Simulation summary

When Lu2CdSe4 (space group Fd-3m, cubic) (biaxially strained by +1.5% in the (110) plane) is calculated with GGA-PBEsol, the average volume per atom is 27.2 A^3/atom.